Computed values

When Ca₂CdI₆ in P-31m is calculated with optB86b-vdW (remark: doubtful), the mean electron mass is 0.44 electron masses.
We ran EV93 on a 2D sheet of AsSeCl in C2/m (N = 2 layers) and found that its mean electron mass is 0.57 electron masses.
When Ac₂GeI₂ in C2/m is calculated with rev-vdW-DF2 (remark: doubtful), the mean electron mass is 0.34 electron masses.
When RbFeO₆I in P312 is calculated with r2SCAN meta-GGA (remark: doubtful), the mean electron mass is 6.64 electron masses.
We ran r2SCAN+SOC on Rb₂KAt₃ in P-3m1 and found that its mean electron mass is 0.28 electron masses.
We ran r2SCAN+D4 on CdAl4As2P2S in Pm and found that its mean electron mass is 0.33 electron masses.
We ran DFT (PBEsol) on Sr₈SnPbO₁₂ in R-3 and found that its mean electron mass is 0.42 electron masses.
When Ag₂CdP₂S₆ in C2/c is calculated with HLE17, the mean electron mass is 0.35 electron masses.
We ran HISS on a 2D sheet of zirconium disulfide (ZrS₂) in R-3m (N = 5 layers) and found that its mean electron mass is 0.49 electron masses.
When Mo₄S₂Te₃Se₃ in Pm is calculated with HSE06 hybrid DFT, the mean electron mass is 0.61 electron masses.
We ran DFT (PBEsol) on Th₄PNAs₂O₂ in Pm and found that its mean electron mass is 0.66 electron masses.
We ran r2SCAN meta-GGA on Au₂Cu₂AlIn₃Te₈ in C2 and found that its mean electron mass is 0.04 electron masses.
When CsRb₃C₄O₄ in Amm2 is calculated with r2SCAN meta-GGA, the mean electron mass is 0.60 electron masses.
When a 2D sheet of aluminum oxychloride (AlOCl) in Pca2₁ (1 ML) is calculated with HSE06+D3, the mean electron mass is 0.50 electron masses.
When InAl₃AsSb₃ in Cm is calculated with r2SCAN meta-GGA, the mean electron mass is 0.12 electron masses.
We ran DFT-LDA on NaAgZnSnS4 in I-4 and found that its mean electron mass is 0.17 electron masses.